First-principles data

DFT-PBEsol run on monoclinic Ti2V4MoWC4 (space group Cm) finished: volume per atom = 11.5 A^3/atom